First-principles data

When a monolayer of In2Se3 based on the α-In2Se3 structure (under -4% biaxial strain, homogeneous polarization switching with fixed lattice constants) is calculated with DFT-PBEsol (remark: not checked against measurements), the switching barrier is 12.26 meV per 5-atom cell.
When monolayer In2S3 in the α-In2Se3 structure (uniform polarization reversal at fixed lattice) is calculated with PBEsol in Quantum ESPRESSO on VASP's geometries (remark: not checked against measurements), the switching barrier is 29.74 meV per 5-atom cell.
We ran r²SCAN+rVV10 on monolayer Ga2S3 in the α-In2Se3 structure (under +2% biaxial strain, homogeneous polarization switching with fixed lattice constants) (remark: not checked against measurements) and found that its switching barrier is 53.07 meV per 5-atom cell.